DFT results

Calculations on the reaction SiMe2(C2H4CF3)(NMe2) → SiC6H13NF3* + CH3* (SiMe2(C2H4CF3)(NMe2) = (dimethylamino)dimethyl(3,3,3-trifluoropropyl)silane) on bare W(110) (1.13 nm² cell) with RPBE//r²SCAN+rVV10 (remark: r2SCAN+rVV10 missed its lab check on barriers) yield an activation energy E$_a$ referenced to the adsorbed state of 0.92 eV and a transition-state energy referenced to the reactants at infinite separation of 1.66 eV. Calculations on the gas-phase dissociative ionization e⁻ + C2N2 → NCC + N⁺ + 2 e⁻ (parent molecule: cyanogen) with r²SCAN-D4//ωB97X-D3(BJ) yield a thermochemical onset at 0 K of 23.25 eV. Calculations on monoclinic (P21/c) Hf0.5Zr0.5O2 with Ti on 6.25% of the cation sites (clamped to the polar phase's (001) plane at +2% biaxial strain, in its own lowest orientation, one quasi-random Hf15Zr15Ti2O64 cell) with r²SCAN+rVV10 yield a mean Bader charge on Ti atoms of 2.35 e, a mean Bader charge on Hf atoms of 2.72 e, a mean Bader charge on Zr atoms of 2.68 e and a mean Bader charge on O atoms of -1.34 e. With PBE0-D3(BJ)//ωB97X-D3(BJ), we obtain for the gas-phase reaction HfCp2Cl2 + SiH(OSiH3)3 → HfHCp2Cl + SiCl(OSiH3)3 (second reactant: a molecular model of a hydride; surface modeled: silica) (remark: not checked against measurements; part of the path wasn't followed, so the barrier may be higher) a Δ‡H at 298 K referenced to the separated reactants (singlet reaction path) of 77.0 kJ mol⁻¹. With DFT-HSE06, we obtain for a vacancy of N next to a vacancy of Si in β-Si3N4 (P63/m) (charge 0, spin 1/2, on the N site with 3 Si at a mean 1.73 Å, about Cs symmetry, nucleus: Si with 4 N at 1.70 to 1.77 Å, 3.41 Å from the atom with the most spin, mean of 2 alike) a local spin population from Voronoi analysis of 0.000 electrons. Calculations on WCl5 adsorbed on methylated amorphous SiO2 (a model of SiOCH), with 2.8 Si-CH3 and 1.4 OH per nm² (1.45 nm² cell) with r²SCAN+rVV10 (remark: not checked against measurements; one patch of a glass that a learned potential made; the slab may have a lower form) yield an adsorption energy for molecular (undissociated) adsorption, negative if favourable of -0.92 eV. Calculations on a Ga atom (bonded to 4 As at 2.44 to 2.51 Å; 2.3 Å into the GaAs from the interface) in a stack of Al$_2$O$_3$ on the As-terminated (001) face of GaAs with r²SCAN ΔSCF on HSE06 geometries (remark: atoms' shifts narrowly missed their lab check; one small model of the interface) yield a core-level shift (CLS) of Ga 2p from its mean binding energy at interior sites of the GaAs of 0.04 eV. With LC-ωPBE-D3(BJ)/SMD//B3LYP-D4 with no outer waters, we obtain for the complexation of aqueous [ZrF$_3$(OH)(H$_2$O)$_4$] by HF to form [ZrF$_4$(H$_2$O)$_4$] with loss of H$_2$O (remark: not checked against measurements, and ωB97M-V/SMD's mean absolute error on binding constants is 8.1 log units) a log_10 K (25 °C) of 10.8.